First-principles data

r2SCAN on HSE06 geometries predicts that an Y atom occupying a Ge lattice site paired with a Si atom occupying a Ge lattice site in alpha-quartz GeO2 (charge 0, spin 1/2, about C1 symmetry, nucleus: Ge with 4 O at 1.73 to 1.80 Å, 1.8 Å from the atom with the most spin) (remark: a lower, rearranged state exists) has a quadrupole coupling eQVzz/h of ⁷³Ge of -15.7 MHz and a net spin on the atom (in its Voronoi cell) of -0.010 electrons.